titanium trialuminide–6H-SiC(000-1) interface; r2SCAN meta-GGA; interface energy: 1.61 J m-2
Cr3Ge on 3C-SiC(110); r2SCAN meta-GGA; interface energy: 2.88 J m-2
Hf2Pd–aluminum nitride (0001) interface; r2SCAN meta-GGA; interface energy: 1.87 J m-2
Pt7Cu–6H-SiC(0001) interface; r2SCAN meta-GGA; interface energy: -0.75 J m-2
platinum dialuminide–AlGaAs2(110) interface; r2SCAN meta-GGA; interface energy: 0.92 J m-2
osmium–AlGaN2(000-1) interface; r2SCAN meta-GGA; interface energy: 2.87 J m-2
bismuth–InGaP2(110) interface; r2SCAN meta-GGA; interface energy: 0.56 J m-2
SnP3 on SiGe(001); r2SCAN meta-GGA; interface energy: 0.45 J m-2